First-principles data

r²SCAN+rVV10 gives a (010) slab of monoclinic Sr2TaN3 [C2/c] a surface energy of 0.90 J/m^2.

r2SCAN predicts that trigonal Rh2AlSi2 [P-3m1] has a density ρ of 6.69 g/cm3, a formation energy with respect to competing phases of 86 meV/atom, an E_coh of 5.48 eV/atom and an electronic DOS g(E_F) of 0.25 per eV per atom.

r2SCAN gives Pt3Cd [Pm-3m] a density ρ of 18.05 g/cm3, a formation energy with respect to competing phases of -3 meV/atom, an E_coh of 4.75 eV/atom and an electronic DOS g(E_F) of 0.99 per eV per atom.

DD-r²SCANH with spin-orbit coupling predicts that Ba3AsP2 [P-62m] has an energy by which the lowest direct gap exceeds the band gap with the DD-r2SCANH functional of 0.03 eV.

r2SCAN predicts that tetragonal PdTlAs [P4/nmm] has a formation energy of -0.23 eV/atom.

r2SCAN predicts that a (111) slab of monoclinic HfZrO [P21/c] has a surface energy of 2.05 J/m^2.

QSGW gives orthorhombic ordered Hg0.75Cd0.25Se [Pmn21] a computed band gap of 0.45 eV.

the study of a defect (r²SCAN+rVV10, against HSE06's band edges) gives the point defect Ni_i in monoclinic Cu2SiTe3 [Cc] an E_form (mid-gap Fermi level, growth conditions favoring the defect) of 1.68 eV and an interstitial E_f at E_F = E_g/2 (elemental chemical potential) of 0.62 eV.